Calculated properties

C_S + C_S defect pair, side by side in one S plane, in free-standing 1L 2H-WS₂ | r2SCAN+rVV10 | favoured charge state q for EF in the middle of the gap 0.00 e
O-site P in free-standing BiOCl single layer | rev-vdW-DF2 (remark: a further charge may be stable) | favoured charge state q for EF in the middle of the gap 2 e